Computed values

CrH₂ (#139) by r²SCAN -> imaginary part of the interband dielectric function at 3 eV 9.2, imaginary part of the interband dielectric function at 5 eV 5.4